First-principles data

KBr (R-3m), Se substituting for Br, under -2.4% of biaxial strain in the (111) plane, 1 in 16 / DFT-PBE / lattice constant a 4.611 Å / lattice constant c 11.93 Å / mean distance from the doped site to its 6 nearest neighbours 3.352 Å / change in volume per atom 0.561 %
ordered Sn<sub>0.75</sub>Si<sub>0.25</sub>O<sub>2</sub> (R-3), Cl incorporated on the O sublattice (Cl<sub>O</sub>) (next to 3 Sn), 1/16 substitution / DFT-PBE / lattice constant a 7.345 Å / lattice constant c 8.987 Å / mean distance from the doped site to its 3 nearest neighbours 2.461 Å / change in volume per atom 11.96 %
PdCoIr<sub>2</sub>Si<sub>8</sub> (Cmmm) / DFT (LDA) / lattice constant a 7.925 Å / lattice constant b 11.08 Å / lattice constant c 3.930 Å
hexagonal lanthanum(III) oxide, As incorporated on the O sublattice (As<sub>O</sub>) (4-fold site), 1/18 substitution / DFT-PBE / lattice constant a 4.033 Å / lattice constant c 6.260 Å / mean distance from the doped site to its 4 nearest neighbours 2.857 Å / change in volume per atom 6.003 %